DFT results

- C10H14N3NaO5S (P-1, #2): r2SCAN+rVV10 mean Bader basin volume (Na) 8.6 Å³, mean Bader basin volume (C) 8.8 Å³, mean Bader basin volume (O) 17.1 Å³, mean Bader basin volume (N) 13.8 Å³, mean Bader basin volume (H) 4.2 Å³, mean Bader basin volume (S) 31.7 Å³
- YMg2Ga9 (P4/mmm, #123): r2SCAN meta-GGA mean Bader basin volume (Y) 15.2 Å³, mean Bader basin volume (Mg) 6.1 Å³, mean Bader basin volume (Ga) 21.2 Å³
- Sr2MgIn3Sn4 (P-4m2, #115): r2SCAN meta-GGA mean Bader basin volume (Sr) 23.7 Å³, mean Bader basin volume (Mg) 9.9 Å³, mean Bader basin volume (In) 29.0 Å³, mean Bader basin volume (Sn) 39.6 Å³
- La4PdGa (C2/c, #15): r2SCAN meta-GGA mean Bader basin volume (La) 29.2 Å³, mean Bader basin volume (Pd) 26.4 Å³, mean Bader basin volume (Ga) 32.6 Å³
- Sc2Cr2C3 (C2/m, #12): r2SCAN meta-GGA mean Bader basin volume (Sc) 10.2 Å³, mean Bader basin volume (Cr) 10.7 Å³, mean Bader basin volume (C) 13.4 Å³
- Rh4SiSb3 (Pm): r2SCAN meta-GGA mean Bader basin volume (Rh) 17.4 Å³, mean Bader basin volume (Si) 13.3 Å³, mean Bader basin volume (Sb) 19.0 Å³
- C11H10Br2N4 (C2/c, #15): r2SCAN+rVV10 mean Bader basin volume (C) 9.4 Å³, mean Bader basin volume (H) 5.8 Å³, mean Bader basin volume (N) 14.8 Å³, mean Bader basin volume (Br) 37.0 Å³
- ScRhAuZn (I-4m2, #119): r2SCAN meta-GGA mean Bader basin volume (Sc) 9.8 Å³, mean Bader basin volume (Rh) 19.3 Å³, mean Bader basin volume (Au) 21.4 Å³, mean Bader basin volume (Zn) 13.0 Å³
- Sc2RuP (Amm2, #38): r2SCAN meta-GGA mean Bader basin volume (Sc) 11.2 Å³, mean Bader basin volume (Ru) 25.2 Å³, mean Bader basin volume (P) 22.6 Å³
- La3Ir2Zn9 (Immm, #71): r2SCAN meta-GGA mean Bader basin volume (La) 21.8 Å³, mean Bader basin volume (Ir) 23.9 Å³, mean Bader basin volume (Zn) 16.7 Å³
- YSc5Al3 (P63/mcm, #193): r2SCAN meta-GGA mean Bader basin volume (Y) 18.4 Å³, mean Bader basin volume (Sc) 14.5 Å³, mean Bader basin volume (Al) 36.4 Å³
- WOs3 (P63/mmc): r2SCAN meta-GGA mean Bader basin volume (W) 12.3 Å³, mean Bader basin volume (Os) 15.2 Å³
- YIr2O6 (P-31m): r2SCAN meta-GGA mean Bader basin volume (Y) 12.9 Å³, mean Bader basin volume (Ir) 11.8 Å³, mean Bader basin volume (O) 12.6 Å³
- Ca3Se2S (Immm, #71): r2SCAN+rVV10 mean Bader basin volume (Ca) 13.6 Å³, mean Bader basin volume (Se) 37.0 Å³, mean Bader basin volume (S) 34.0 Å³
- Cs2AgSb (Cmcm): r2SCAN+rVV10 mean Bader basin volume (Cs) 40.7 Å³, mean Bader basin volume (Ag) 33.5 Å³, mean Bader basin volume (Sb) 48.3 Å³
- La5Sn2Ge2 (Cmce, #64): r2SCAN meta-GGA mean Bader basin volume (La) 25.8 Å³, mean Bader basin volume (Sn) 43.6 Å³, mean Bader basin volume (Ge) 33.5 Å³